a-SiO2 with a surface OH coverage of 4.1 per nm², reaction Ir(MeCp)(chd) → Ir(MeCp)* + chd (Ir(MeCp)(chd) = (1,3-cyclohexadiene)(methylcyclopentadienyl)iridium), 1.45 nm² surface unit cell, gas-phase pressure of 10 Pa; transition-state theory on optB88-vdW//r2SCAN+rVV10 (remark: r2SCAN+rVV10 missed its lab check on sticking probabilities; one patch of a glass that a learned potential made; the adsorbed product is no minimum; the products lie above the transition state; the slab has a lower form; with estimated vibrations); base-10 logarithm of the per-site net rate in s⁻¹ at 150 °C, assuming no competing reactions: -28.6; base-10 logarithm of the per-site net rate in s⁻¹ at 250 °C, assuming no competing reactions: -22.0; base-10 logarithm of the per-site net rate in s⁻¹ at 350 °C, assuming no competing reactions: -17.8; base-10 logarithm of the per-site net rate in s⁻¹ at 450 °C, assuming no competing reactions: -14.8
clean Ru(0001), reaction Ru(acac)3 → Ru(acac)2* + acac* (Ru(acac)3 = tris(acetylacetonato)ruthenium) at a full inhibitor layer of butanethiol (bound by BuSH → C4H9S* + ½ H2; 5.7 per nm²), 1.57 nm² surface unit cell, gas-phase pressure of 10 Pa; transition-state theory on rev-vdW-DF2//r2SCAN+rVV10 (remark: not checked against measurements; a surface atom is drawn up, over an unknown barrier; from a constrained structure, not a true saddle; the final products' energy is unknown; with estimated vibrations); base-10 logarithm of the per-site net rate in s⁻¹ at 150 °C, assuming no competing reactions: -81.5; base-10 logarithm of the per-site net rate in s⁻¹ at 250 °C, assuming no competing reactions: -67.3; base-10 logarithm of the per-site net rate in s⁻¹ at 350 °C, assuming no competing reactions: -57.7